Calculated properties

The (100) surface of Mn2B (I4/mcm) (7.5 Å film) was studied in LDA (remark: doubtful: it includes the strain energy of another functional's geometry), where its γ_surf equals 4.32 J m-2.

Within BEEF-vdW, Bi_Sb in AuSb (Pnma) (substituted fraction x = 1/16) is found to have a density of states within about 0.4 eV of the Fermi energy of 0.376 states/eV per atom.

wurtzite-derived beryllium silicon nitride was studied in HSE06, where its calculated width of the largest electronic gap close to EF equals 6.501 eV and its calculated highest occupied to lowest unoccupied eigenvalue gap equals 6.501 eV.

Te_i^0 in Y8Te (P-62m) (Y-rich case, periodic cell with 27 atoms) was studied in LDA (remark: doubtful: it includes the strain energy of another functional's geometry), where its formation enthalpy equals 0.54 eV.